Hf(OiPr)4 adsorbed on α-cristobalite SiO2(101) with 4.9 single silanols per nm², associative (non-dissociative) adsorption at 0.61 nm⁻² / r2SCAN+rVV10 (remark: this method missed its lab check; counts from the monomer, though the vapour can be largely dimers; at best metastable, as a reacted form is lower in r2SCAN+rVV10) / adsorption energy, defined as E(adsorbate/surface) − E(surface) − E(free adsorbate) -1.69 eV